Calculated properties

[ωB97M-V/SMD//B3LYP-D4] first transition state in the aqueous cleavage of the Si-N bond of Si(OH)3-NH2 (a cluster model of silicon nitride) by F⁻, 4 further explicit waters, etchant at 1 mol/L, associative path; at this point: Si-F forms: WBI(Si–N_leaving) = 0.76, partial charge on the central Si from IAO population analysis = 1.87 e, IAO atomic charge on the departing N atom = -1.02 e, Wiberg bond index (WBI) for the incipient Si–F bond = 0.20